Simulation summary

With B2GP-PLYP-D3(BJ)//ωB97X-D3(BJ), we obtain for the gas-phase dissociation SiH2(OSiMe3) → SiH(OSiMe3) + H (remark: not checked against measurements) a bond dissociation energy at 0 K of 2.43 eV.

Calculations on wurtzite Al0.67Sc0.33N with Zn on 4.17% of the cation sites and Si on 4.17% of the cation sites (stress-free, one quasi-random Al28Sc16Si2Zn2N48 cell) with r²SCAN+rVV10 yield a volume per cation site of 23.03 Å³, a c/a ratio of 1.539 and a mean internal parameter u of 0.3933.

With r²SCAN+rVV10, we obtain for a C atom (bonded to 3 C) of intact adsorbed Pt(MeCp)Me3 on bare NiSi(010), in the setting Pnma, whose b is the shortest axis (coverage 0.89 per nm²) (remark: the thin slab distorts; the surface is metastable, as it has a lower form; partly dissociated, with a bond stretched by over 18%; at best metastable, as a reacted form is lower) a shortest bond length C-C of 1.38 Å, a longest bond length C-C of 1.49 Å and a height above the adsorbate-free surface's top heavy atom of 3.3 Å.

Calculations on the reaction RuO4 → Ru* + O* + O* + O* + O* on Mo(110) (clean surface) (supercell area of 1.12 nm²) with optB88-vdW//r²SCAN+rVV10 (remark: not checked against measurements) yield a reaction energy (from the separated reactants to the adsorbed products, with the surface annealed) of -12.98 eV.

With B2GP-PLYP-D3(BJ)//ωB97X-D3(BJ), we obtain for the dissociative attachment process e + ScF2 → F⁻ + ScF in the gas phase (remark: not checked against measurements) a thermochemical threshold energy at 0 K of 3.15 eV.

With PBE0-D3(BJ)//ωB97X-D3(BJ), we obtain for the gas-phase reaction MoCl5 + C6H5OH → Mo(OC6H5)Cl4 + HCl (second reactant: a molecular model of a phenolic hydroxyl; surface modeled: an oxidised carbon mask, or a resist) (remark: not checked against measurements) a reaction enthalpy at 298 K of -25.6 kJ/mol.

With PBE0-D3(BJ)//ωB97X-D3(BJ), we obtain for the gas-phase ion-pair formation e⁻ + ZrCl3(OPh) → ZrCl2(OPh)⁺ + Cl⁻ + e⁻ (remark: not checked against measurements) a thermochemical threshold energy at 0 K of 8.51 eV.

Calculations on O vacancy in low-density a-InGaZnO4 (density 4.75 g/cm³) (mean over samples) with DD-PBE0 + transition-state theory with r²SCAN prefactors (remark: a learned potential made the glass; not checked against measurements) yield a log10 of the defect's diffusivity in cm²/s (at 100 °C, Fermi level at the conduction band minimum, with trapping at charge 0) of -45.1, a log10 of the defect's diffusivity in cm²/s (at 200 °C, Fermi level at the conduction band minimum, with trapping at charge 0) of -35.8, a log10 of the defect's diffusivity in cm²/s (at 300 °C, Fermi level at the conduction band minimum, with trapping at charge 0) of -29.7 and a log10 of the defect's diffusivity in cm²/s (at 400 °C, Fermi level at the conduction band minimum, with trapping at charge 0) of -25.4.

With DFT (PBEsol), we obtain for Sn/Cu(100) surface alloy with 0.25 ML Sn in the top layer (remark: the added element's arrangement is assumed) a work function of 4.5 eV.

With DFT (PBEsol), we obtain for SiO2 (P3121) (α-quartz structure, in shear on (0001) along [-12-10], other stresses relaxed) (remark: the same calculation in r2SCAN missed its lab check; the structure may change to another form before the highest stress; the functionals may not fail in the same way; the indices depend on the axes' setting, which may be turned 180° about c from the usual one; in r2SCAN an instability sets in before the peak) an ideal shear strength (first peak of the true stress) of 11.6 GPa.

With rev-vdW-DF2, we obtain for the H-transfer step from adsorbed CH3C(C)CHC(CH)CH3 to the Ru(0001) surface, CH3C(C)CHC(CH)CH3* → CH3C(C)CHC(C)CH3* + H* a C-H distance in the transition state (breaking bond) of 1.56 Å, a magnitude of the transition state's imaginary frequency (rigid slab) of 778 cm-1, a net Bader charge on the adsorbate in the transition state of -0.94 e and a zero-point correction to the forward barrier of -0.10 eV.

Calculations on a surface Ru atom (bonded to H, 6 Al and 4 Ru; level with the adsorbate-free surface's top heavy atom) beside reacted Si(OEt)4 (split into C6H15O3Si (on Al and Ru) and C2H5O (on Al and Ru)) on pristine RuAl (110) facet (surface coverage 1.00 nm⁻²) with r²SCAN on r²SCAN+rVV10 geometries (remark: other products may be lower) yield a Bader charge of Ru (ground state) of -1.68 e and a Bader charge of Ru (with the core hole, counting its charge) of -1.52 e.

With ωB97M-V//ωB97X-D3(BJ), we obtain for the gas-phase dissociation MoCl4(OiPr)⁻ → MoCl3(OiPr) + Cl⁻ (remark: not checked against measurements) a dissociation energy at 0 K of 2.44 eV.

With LC-ωPBE-D3(BJ)/SMD//B3LYP-D4, we obtain for the aqueous cleavage of the Si-N bond of Si(OPO(OH)2)(OH)2-NHSiH3 (a cluster model of nitride in phosphoric acid) by HF2⁻ (3 additional explicit H₂O, etchant at 1 mol L⁻¹, associative reaction path) (remark: this method missed its lab check; the change with temperature is unreliable; ωB97M-V's Si-N barriers are far below those from measured etch rates) a log10 of the Eyring rate per bond in s⁻¹ (80 °C, 1 mol/L of etchant) of 8.7.

Calculations on acid hydrolysis of the In–P bond in the InP cluster model InCl2(H2O)-PH2 by aqueous H3O⁺ (3 extra explicit H2O, [etchant] = 1 M, hydrolysis pathway) with r²SCAN-D4/SMD//B3LYP-D4 (remark: this method missed its lab check; includes the metal's uptake of water; the metal may hold too few waters) yield a Gibbs energy of the reactant complex relative to the separated reactants (25 °C) of 20.9 kJ/mol, a Gibbs energy of the first transition state relative to the separated reactants (H transfer, 25 °C) of 61.8 kJ/mol, a Gibbs energy of the intermediate relative to the separated reactants (with the bond whole and no new group other than water on the metal, 25 °C) of 3.2 kJ/mol, a Gibbs energy of the second transition state relative to the separated reactants (In-P breaks, 25 °C) of 22.2 kJ/mol and a Gibbs energy of the product complex relative to the separated reactants (25 °C) of 9.7 kJ/mol.

With binary-encounter-Bethe (BEB) theory on Hartree-Fock orbitals with an ωB97M-V threshold, we obtain for gaseous SnMe3(NHMe) (name: trimethyl(methylamido)tin) (remark: not checked against measurements) a total electron-impact ionization cross section at 70 eV of 18.2 Å², a total electron-impact ionization cross section at 100 eV of 17.5 Å², a total electron-impact ionization cross section at 200 eV of 13.6 Å², a total electron-impact ionization cross section at 500 eV of 7.86 Å² and a total electron-impact ionization cross section at 1000 eV of 4.73 Å².

With r²SCAN + a Boltzmann size-effect model, we obtain for D019 MoIr3 (single-crystalline, (10-11) top surface, in-plane current with I ⟂ [-12-10], specularity parameter p = 0 at all surfaces) (remark: not checked against measurements; its bulk resistivity comes from a calculation that missed its lab check) a thin-film resistivity at 295 K (5 nm thick) of 27.7 μΩ cm, a thin-film resistivity at 295 K (10 nm thick) of 21.0 μΩ cm and a thin-film resistivity at 295 K (20 nm thick) of 17.6 μΩ cm.

With HISS + transition-state theory with r²SCAN prefactors, we obtain for H at an interstitial site in amorphous In-Ga-Zn oxide (In:Ga:Zn = 1:2:1 at. ratio) (sample #4, 171 atoms) (remark: a learned potential made the glass; the activation energy is too high, to judge by measurements) a log10 of the defect's diffusivity in cm²/s (charge +1, at 100 °C) of -18.8, a log10 of the defect's diffusivity in cm²/s (charge +1, at 200 °C) of -15.2, a log10 of the defect's diffusivity in cm²/s (charge +1, at 300 °C) of -12.8 and a log10 of the defect's diffusivity in cm²/s (charge +1, at 400 °C) of -11.2.

Calculations on W on Ga's site with added H near the interface of amorphous Al2O3 on amorphous InGaZnO4 (2.4 Å into the amorphous InGaZnO4 from interface 1) with HSE06 hybrid DFT (remark: one site in one model; includes a wider rearrangement of the stack; not checked against measurements) yield a binding energy (positive if bound) relative to interstitial H 4.7 Å into the amorphous InGaZnO4 (Fermi level at the VBM of amorphous InGaZnO4) of -0.27 eV, a binding energy (positive if bound) relative to interstitial H 4.7 Å into the amorphous InGaZnO4 (Fermi level at mid-gap of amorphous InGaZnO4) of -0.27 eV and a binding energy (positive if bound) relative to interstitial H 4.7 Å into the amorphous InGaZnO4 (Fermi level at the CBM of amorphous InGaZnO4) of -0.27 eV.

Calculations on S at a substitutional site in diamond cubic Si (Fd-3m) (charge +1, spin 1/2, about C3v symmetry, nucleus: Si with 4 Si at 2.35 to 2.37 Å, 3.76 Å from the atom with the most spin, mean of 6 alike) with r²SCAN on HSE06 geometries yield a net spin on the atom (in its Voronoi cell) of 0.009 electrons.

With CCSD(T)//ωB97X-D3(BJ), we obtain for gaseous Rh(CNMe) (name: (methyl isocyanide)rhodium) (remark: not checked against measurements; spin-contaminated) a vertical electron affinity of 0.31 eV.

Calculations on an isolated manganese atom adsorbed on the graphene basal plane with transition-state theory on PBEsol (remark: the same calculation in r2SCAN+rVV10 missed its lab check on barriers; the prefactor is assumed, and may be tenfold off; only a scale, as the barrier is under 3 kT) yield a rate per path of hopping in the easiest direction (250 °C) of 7.8e+11 s⁻¹ and a rate per path of hopping in the easiest direction (400 °C) of 1.8e+12 s⁻¹.

With r2SCAN meta-GGA, we obtain for an O atom (bonded to 2 Ga and 1 Zn; 2.73 Å from the defect) (the lower in shift of 2 such) at an O vacancy holding two H (charge 0; as two H on metals; the missing O was bonded to 2 Ga and 2 Zn; nearest metals Ga at 1.9 Å, Zn at 2.3 Å, Zn at 2.7 Å, Zn at 3.0 Å and Ga at 3.0 Å) in amorphous Ga-Zn oxide (Ga:Zn = 1:1) (remark: not checked against measurements; a learned potential made the glass; with the core hole its sign may differ) an initial-state O 1s binding-energy shift (relative to its element's mean in the defect-free film) of -0.14 eV and an initial-state O 1s binding-energy shift (relative to the same atom without the defect) of 0.03 eV.

Calculations on gaseous ReH3⁻ (quartet, anion of: rhenium trihydride) with B2GP-PLYP-D3(BJ)//ωB97X-D3(BJ) (remark: the ion may have a lower form) yield an electronic energy of the sextet relative to the quartet of 0.32 eV.

With scalar-relativistic r²SCAN, we obtain for a free pair of neutral rhodium and xenon atoms (unrestricted formalism, lowest electronic state obtained) an expectation value of S² (0.8 Å apart) of 0.76, an expectation value of S² (0.9 Å apart) of 0.75, an expectation value of S² (1 Å apart) of 0.75, an expectation value of S² (1.1 Å apart) of 0.75, an expectation value of S² (1.2 Å apart) of 0.75 and an expectation value of S² (1.3 Å apart) of 0.75.

Calculations on a missing O atom in ferroelectric orthorhombic HfO2 (4-fold Hf-coordinated O site, mean distance 2.18 Å, total magnetic moment 1 μB for q = -1 and 0 μB for q = -2) with DD-r²SCAN yield a mass-weighted displacement ΔQ between the charge states (-1/-2) of 2.53 amu^½ Å and a largest displacement of an atom between the charge states (-1/-2) of 0.12 Å.

Calculations on CH3CH2CH adsorbate on TaSi2(10-12), Si-terminated with rev-vdW-DF2 yield a net Bader charge on the adsorbate of -1.30 e, a work function change on adsorption (one adsorbate per 1.53 nm²) of -0.30 eV and a highest harmonic wavenumber of the adsorbate of 3013 cm-1.

Calculations on the band of the antisymmetric N-H stretch of NH2 bonded to Si (2 modes per cell) at the reacting site after the step N-H* + Hf(NEtMe)4 → N-Hf(NEtMe)3* + HNEtMe on NH2/NH-terminated β-Si3N4(0001) (6.0 NH2 nm⁻², 6.0 NH nm⁻²) (simulation cell of 1.5 nm²) with rev-vdW-DF2 (remark: not checked against measurements; the product may have lower forms) yield an infrared intensity (per cell, field normal to the surface) of 0.9 km/mol.

With r2SCAN meta-GGA, we obtain for the bcc-Mo(110)/IrAl(110) (CsCl structure) heterointerface (bottom-up, matched 4:2 in-plane cells, ≤ 2.6% lattice strain, aligned close-packed directions) (remark: this method missed its lab check; an idealized interface) a work of adhesion (between the lower Mo and the upper IrAl) of 4.88 J/m².

Calculations on the aqueous complexation reaction [Fe(H2O)6]3+ + C5H5N = [Fe(C5H5N)(H2O)5]3+ + H2O (ligand, in any protonation state: pyridine) with ωB97M-V/SMD//B3LYP-D4 with 12 explicit outer waters (remark: this method missed its lab check; the method's mean absolute error on like measurements is 1.8 log units) yield a log10 of the binding constant at 25 °C of 1.2 and a standard Gibbs energy of reaction at 25 °C of -6.9 kJ/mol.

Calculations on the reaction WF4Cl2(g) + e⁻ → WF3Cl2⁺(g) + F(g) + 2e⁻ with ωB97M-V//ωB97X-D3(BJ) (remark: not checked against measurements) yield a thermochemical threshold energy at 0 K of 13.14 eV.

Calculations on an O atom (bonded to 2 In and 2 Zn; 3.07 Å from the defect) at interstitial H (charge +1; as a hydroxyl; nearest metals Zn at 2.3 Å, Zn at 2.3 Å, Zn at 2.7 Å, Zn at 2.7 Å and Ga at 2.8 Å) in non-crystalline In–Ga–Zn oxide with [In]:[Ga]:[Zn] = 2:1:3 with r2SCAN meta-GGA (remark: not checked against measurements; a learned potential made the glass; without the cell's charged background, about 0.2 eV higher per unit of positive charge; with the core hole its sign may differ) yield an initial-state O 1s binding-energy shift (relative to its element's mean in the defect-free film) of 0.38 eV and an initial-state O 1s binding-energy shift (relative to the same atom without the defect) of -0.20 eV.